- SiO adsorbed on Mo(321): RPBE//rev-vdW-DF2 (remark: the same calculation in rev-vdW-DF2 missed its lab check) adsorption energy (negative if bound) -3.88 eV, formation energy (against H2O(g), SiH4(g) and H2(g)) -2.53 eV
- dissociation of an isolated InH2Cl molecule into InHCl and H⁻ upon capture of a free electron: ωB97M-V//ωB97X-D3(BJ) (remark: not checked against measurements) thermochemical threshold energy at 0 K 2.20 eV
- oxygen interstitial (O_i) in low-density amorphous InGaZnO4, density 5.24 g/cc, site hosting a peroxide (O₂²⁻) unit at defect charge 0, one O lying 2.14 and 2.15 Å from two In atoms, the other 2.04 Å from Zn and 2.28 Å from In: DFT (r2SCAN) (remark: a learned potential made the glass; not checked against measurements, and a related check on crystals missed; the RPA puts such levels lower in energy; one site in one model; includes a lasting rearrangement of the glass) transition level below conduction band (0/-2) 1.01 eV
- a-InGaZnO (In:Ga:Zn = 1:1:2), O vacancy (charge +1; the missing O was bonded to 1 Ga and 2 Zn; nearest metals Ga at 1.9 Å, Zn at 2.1 Å, Zn at 2.5 Å, Zn at 3.2 Å and Ga at 3.3 Å): LAK on r2SCAN geometries (remark: not checked against measurements; a learned potential made the glass; this form is never the stable one in HSE06) standard deviation of the whole ESR pattern from In, Ga and H hyperfine splittings 78.0 mT, standard deviation of the whole ESR pattern from In, Ga and H hyperfine splittings (without the nucleus that adds most) 7.4 mT, participation ratio of the spin (as a share of a cell of about 160 atoms) 0.039
- the gas-phase ion-pair formation e⁻ + CuCl(NCMe) → CuCl⁻ + MeCN⁺ + e⁻, NCMe: acetonitrile: r2SCAN-D4//ωB97X-D3(BJ) (remark: not checked against measurements) thermochemical threshold energy at 0 K 12.20 eV
- GaP [F-43m, #216], O substituting for P at an intrinsic stacking fault (ISF) on (111), q = +1, with respect to the same defect in the bulk on the polar fault's low-energy side: PBEsol on rescaled r2SCAN geometries (VASP) (remark: not checked against measurements; uncertain by about 0.005 eV from the potential step across the fault) site energy (0.4 Å from the fault's middle towards the anion face, in hexagonal stacking) -0.006 eV, site energy (2.8 Å from the fault's middle towards the cation face, in hexagonal stacking) -0.017 eV
- Rh65B35 in the amorphous state, melt-and-quench method: r2SCAN on PBEsol geometries (remark: not fully relaxed; a learned potential made the glass) rough share of the projected density of states at the Fermi level (on Rh) 98 %, rough share of the projected density of states at the Fermi level (on B) 2 %
- unsupported c-ZrO2(111) film (P-43m, 8 cation layers), both faces clean, not allowed to lower its symmetry: r2SCAN+rVV10 (remark: not checked against measurements; keeps its phase only while its symmetry is held) surface energy (mean of both faces) 1.4 J/m2, energy relative to the bulk monoclinic (P21/c) phase 333.5 meV per cation, energy above the lowest structure found for this film 17 meV per cation, magnitude of the difference between its faces' vacuum levels 0.08 eV
- cyclo[CH2CHCHCHCH2CHCHCH] adsorbed on the Al-terminated (001) surface of θ-CuAl2: r2SCAN+rVV10//rev-vdW-DF2 (remark: the same calculation in rev-vdW-DF2 missed its lab check) formation energy (against CH4(g) and H2(g)) 8.57 eV
- ordered Hf0.5Zr0.5O2 [Pc, #7], H interstitial paired with a Ti atom occupying a Hf lattice site (H_i–Ti_Hf), chemically ordered alloy, most stable configuration at every charge state: hybrid DFT (HSE06) (remark: the supercell may bias an open shell's anisotropy; not checked against measurements) transition level above the valence band top at a hydrostatic volume change of -1.5% (0/-2) 4.300 eV, transition level above the valence band top at a hydrostatic volume change of +1.5% (0/-2) 4.241 eV, transition level above the valence band top at -2% biaxial strain in the (001) plane (0/-2) 4.280 eV, transition level above the valence band top at +2% biaxial strain in the (001) plane (0/-2) 4.245 eV, transition level above the valence band top at -1% strain under uniaxial stress along [100] (0/-2) 4.236 eV, transition level above the valence band top at +1% strain under uniaxial stress along [100] (0/-2) 4.293 eV
- Ir [Fm-3m, #225], constant hydrostatic P = 4 GPa, tension ∥ [100], other σ_ij relaxed, σ and ε referenced to the state under P alone: RPBE (remark: not checked against measurements; in r2SCAN an instability sets in before the peak) ideal tensile strength (first peak of the true stress) 48.2 GPa, engineering tensile strain at the peak stress 25 %
- Si–O bond scission in Si(OSiH3)3-OH, a molecular model of SiO2, via acidic hydrolysis with H3O⁺ in water, with 3 extra explicit water molecules and 1 M etchant, via an associative route: ωB97M-V/SMD//B3LYP-D4 (remark: this method missed its lab check; probably too high, as the hydronium must stay beside the bond) Gibbs energy of the reactant complex relative to the separated reactants (25 °C) 37.0 kJ/mol, Gibbs energy of the intermediate relative to the separated reactants (adduct, 25 °C) 72.8 kJ/mol, Gibbs energy of the second transition state relative to the separated reactants (Si-O breaks, 25 °C) 77.3 kJ/mol, Gibbs energy of the product complex relative to the separated reactants (25 °C) 38.6 kJ/mol
- Ni3Sn [Pmmn, #59], a < b setting: TASK (remark: not checked against measurements) ballistic conductance per area (across the (111) plane) 0.755 ×10¹⁵ S/m², ballistic conductance per area (mean over all planes) 0.743 ×10¹⁵ S/m²
- a free-standing (010) film of 5 cation layers cut from brookite (Pbca) TiO2, indexed on a 9.2 × 5.4 × 5.1 Å cell, bare: r2SCAN+rVV10 (remark: not checked against measurements) mean bond length of O bound to 2 cations (at the surface) 1.83 Å, mean Bader charge of O bound to 2 cations (at the surface) -1.08 e, mean bond length of O bound to 3 cations (at the surface) 1.94 Å, mean Bader charge of O bound to 3 cations (at the surface) -1.17 e
- pyrrole adsorbed on fluorinated monoclinic HfO2(-111), with 18.3 F per nm², associative (non-dissociative) adsorption at 0.76 nm⁻²: ωB97M-V//r2SCAN+rVV10 (remark: not checked against measurements; the surface is metastable, as it has a lower form; a bond of the surface opens) adsorption energy (negative if bound) -0.79 eV
- surface reaction acac(ads) → CH3C(O)CHC(CH2)O(ads) + H(ads) on Rh(111), acac: acetylacetonate: rev-vdW-DF2 (remark: not checked against measurements) reaction energy (each species adsorbed separately) -0.29 eV
- W5Si3 [I4/mcm], 0.2 at.% excess Si: r2SCAN + transition-state theory with r2SCAN vibrations (remark: this method missed its lab check on diffusion in compounds; leaves out a mechanism that could be faster; a lower path may exist) Arrhenius activation energy at 300 °C of the net-transport (not tracer) diffusivity of Si (in the basal plane) 4.86 eV, log10 of the net-transport (not tracer) diffusivity of Si in cm²/s at 100 °C (in the basal plane) -68.2, log10 of the net-transport (not tracer) diffusivity of Si in cm²/s at 300 °C (in the basal plane) -45.2, log10 of the net-transport (not tracer) diffusivity of Si in cm²/s at 400 °C (in the basal plane) -38.9, prefactor of the net-transport (not tracer) diffusivity of Si (in the basal plane) 0.003 cm²/s, activation volume of the net-transport (not tracer) diffusivity of Si (in the basal plane) -0.70 atomic volumes
- clean Ru(0001) surface, H2 adsorbed on a full inhibitor layer of butylphosphonic acid (bound by BuPO3H2 → PC4H10O3* + ½ H2; 5.7 per nm²), 1.57 nm² surface unit cell: r2SCAN+rVV10 (remark: includes a rearrangement of the surface) shortest distance from the molecule's H to the surface's Ru 1.73 Å, elongation of the molecule's most stretched H-H bond on adsorption 17 %, net Bader charge of the adsorbed molecule 0.01 e
- the gas-phase reaction SiH2F2 → SiF2 + H2: r2SCAN-D4//PBE0-D3(BJ) (remark: the same calculation in ωB97M-V missed its lab check on main-group barriers) activation enthalpy at 298 K (one step) 335.9 kJ/mol
- clean Cu(111) surface, reaction SiH3(NSi2H6) → SiH3* + NSi2H6*, lateral cell area 0.88 nm², under 10 Pa of gas: transition-state theory on rev-vdW-DF2//r2SCAN+rVV10 (remark: this method missed its lab check on sticking probabilities; with estimated vibrations) log10 of the rate constant of the reaction from the adsorbed state in s⁻¹ (250 °C) 3.1
- thermal-mode ALD of WSi2, step 1 WCl5, step 2 SiH4, on the Si-terminated tetragonal WSi2(112) growth surface, doses: 10 Pa for 2 s then 100 Pa for 10 s, with 5 s purges: a mean-field microkinetic model on RPBE//rev-vdW-DF2 (worse than guessing on published processes) (remark: this model missed its lab check; some by-products' volatility is assumed; saturation is unsure, as dense layers rebuild the surface; etching; that may be false, as this functional puts deposition too far uphill; etching may be this functional's error) net Si growth per cycle (400 °C) -0.47 atoms/nm², net W growth per cycle (400 °C) -0.24 atoms/nm²
- C [Fd-3m, #227], substitutional In (InC), net charge -1 per defect, number density 1 x 10^20/cm^3, scattering by free charge carriers excluded: HSE06 (partly with r2SCAN force constants) + T-matrix and Boltzmann transport (remark: the same calculation in r2SCAN missed its lab check on dopants that give free carriers; from a small supercell, whose images affect the defect strongly) lattice thermal conductivity at 200 K 693 W/(m K), lattice thermal conductivity at 400 K 474 W/(m K), lattice thermal conductivity at 600 K 432 W/(m K)
- chlorinated α-Al2O3(0001), with 5.1 terminal Cl and 5.1 bridging OH per nm², surface Al atom (bonded to 6 O; 3.6 Å below the surface's top heavy atom; one of 14 alike): PBEsol ΔSCF on r2SCAN+rVV10 geometries (remark: its lab check passed, but had no case like this) core-level Al 2p3/2 binding-energy shift (relative to the substrate's own line) -0.24 eV
- first intermediate in the aqueous cleavage of the Si-N bond of Si(OSiH3)2(OH)-NHSiH3 (a cluster model of silicon oxynitride) by HF, 3 further explicit waters, etchant at 1 mol/L, associative path; at this point: adduct: B3LYP-D4/C-PCM Si-N distance (bond to the leaving group) 1.752 Å, Si-F distance (new bond) 1.740 Å, angle between the new bond and the bond to the leaving group 91 degrees
- GaAl7N8 [Cm], Be on Ga's site, an ordered alloy: hybrid DFT (HSE06) (remark: a further charge may be stable; not checked against measurements) highest stable charge 0.00 e, lowest stable charge -1 e
- Al [Fm-3m], in shear on (001) along [110], other stresses relaxed: DFT (r2SCAN) (remark: past the first instability in r2SCAN) distance between the Al-Al neighbours that the load stretches most (at 21% shear strain) 3.110 Å, distance between the Al-Al neighbours that the load stretches most (at 22.5% shear strain) 3.135 Å, distance between the Al-Al neighbours that the load stretches most (at 24.5% shear strain) 3.170 Å, distance between the Al-Al neighbours that the load stretches most (at 28% shear strain) 3.231 Å
- threefold-coordinated Si atom (Si_3≡Si•) near the interface of La-doped HfO2/SiO2 on Si(001), 0.7 Å into the silicon from its lower (001) interface with SiO2 (interface 4): hybrid DFT (HSE06) (remark: one site in one model; this method failed its lab check) vertical level above valence band of Si (charge +1 to 0) 0.38 eV, relaxation energy after the vertical transition (charge +1 to 0) 0.24 eV, vertical level above valence band of Si (charge 0 to +1) -0.15 eV, relaxation energy after the vertical transition (charge 0 to +1) 0.30 eV, mass-weighted displacement ΔQ between the charge states (+1/0) 2.5 amu^½ Å
- alpha-quartz SiO2, Zr atom occupying a Si lattice site paired with a P atom occupying a Si lattice site (ZrSi–PSi), charge +1, atom: Zr with 4 O at 1.91 to 2.03 Å, part of the defect: PBEsol ΔSCF on r2SCAN geometries (remark: such values missed their lab check, which had only other elements) core-level Zr 3d binding-energy shift (relative to Zr on Si's site at charge 0) 1.21 eV
- clean TiN(100) surface, bis(ethylcyclopentadienyl)ruthenium adsorbed on a full inhibitor layer of benzotriazole (bound by benzotriazole → C6H4N3* + ½ H2; 5.0 per nm²), 1.78 nm² surface unit cell: transition-state theory on r2SCAN+rVV10 (remark: not checked against measurements; with estimated vibrations) Arrhenius activation energy of molecular desorption (250 °C) 0.57 eV, log10 of the prefactor of molecular desorption in s⁻¹ (250 °C) 18.2, log10 of the rate constant of molecular desorption in s⁻¹ (150 °C) 11.4, log10 of the rate constant of molecular desorption in s⁻¹ (250 °C) 12.7
- Al3Sc [Pm-3m, #221], anti-site disordering, long-range order parameter S = 0.90, with 1 fully ordered and 0 fully disordered, static lattice, directionally averaged: r2SCAN + Kubo-Greenwood on PBEsol geometries (remark: not checked against measurements) residual resistivity 44.2 μΩ cm
- zinc-blende InAs [F-43m, #216], Pd interstitial (Pd_i): DD-RSH-CAM (remark: a lower state may be missing; spin-orbit coupling matters here, and is left out; less sure for a partly filled d or f shell; a charge may not be stable; this method missed its lab check) transition level above valence band (+1/0) 0.08 eV, transition level below conduction band (+1/0) 0.45 eV
- an O vacancy in amorphous In-Zn oxide (In:Zn = 1:5), mean over 8 sites with 1 In + 3 Zn around the O site: hybrid DFT (HSE06) (remark: a learned potential made the glass; not checked against measurements; the RPA puts such levels lower in energy; some of its traps are shallow in r2SCAN, and may ionise in a larger cell) transition level below conduction band (+2/0, with both charges kept at one site) -0.07 eV